* bare Ru(0001), reaction [C5H14NSi]* + Hf(OiPr)4 → OiPr* + [C5H14NSi]Hf(OiPr)3* (Hf(OiPr)4 = tetraisopropoxohafnium) at a full inhibitor layer of (dimethylamino)trimethylsilane (bound by SiMe3(NMe2) → SiC5H14N* + ½ H2; 1.9 per nm²), 1.57 nm² cell: r²SCAN+rVV10 (remark: an unconfirmed saddle) reacting Hf-N distance at the transition state 2.34 Å, reacting Hf-O distance at the transition state 3.15 Å, reacting O-Ru distance at the transition state 2.22 Å